Compound & Space group & System & Theory & Result \\
\hline
orthorhombic ordered Mg0.5Zn0.5O & Amm2, no. 38 & - & PBEsol & unit-cell parameter a 4.245 Å; unit-cell edge length b 4.246 Å; unit-cell parameter c 12.72 Å \\
trigonal CdZn5S3Te3 & P3m1, no. 156 & arsenic-on-tellurium substitution (As_Te) (next to 1 Cd and 3 Zn), sublattice concentration 1/9 & LDA & unit-cell parameter a 3.987 Å; unit-cell parameter c 20.13 Å; average nearest-neighbor distance at the 4-coordinate dopant site 2.375 Å; volume change per atom -2.113 % \\
hexagonal MoN (molybdenum mononitride) & P63/mmc, no. 194 & - & PBEsol & unit-cell parameter a 2.834 Å; unit-cell parameter c 11.30 Å \\
orthorhombic CoWP & Pnma, no. 62 & - & r2SCAN & unit-cell parameter a 5.758 Å; unit-cell edge length b 3.729 Å; unit-cell parameter c 6.686 Å; mass per unit volume 12.67 g/cm³; ⟨d_NN⟩ 2.232 Å; shortest interatomic distance d_min 2.168 Å \\